First-principles data

r2SCAN meta-GGA run on Ni4BaO8 in R-3m, boron atom occupying an oxygen lattice site (site 1 of 2), 1 in every 16 substituted (remark: doubtful: a label or description may not fit the structure that was computed) finished: substitution energy = -1.15 eV
r2SCAN meta-GGA run on PdSc6Si2 in P31m, germanium atom occupying a silicon lattice site, 1 in every 6 substituted (remark: doubtful: the cells may differ in a second way, such as a distortion that only some of them made, so their differences needn't come from the stated change) finished: substitution energy = -0.40 eV
optPBE-vdW run on CoSi4 in P3121, arsenic atom occupying a silicon lattice site (site 2 of 3), 1 in every 24 substituted (remark: doubtful: it includes the strain energy of another functional's geometry) finished: substitution energy = 0.18 eV
PET-OMat-S (machine-learned potential) run on V in Im-3m, Ni substituting for V, 1 in 32 finished: substitution energy = -0.68 eV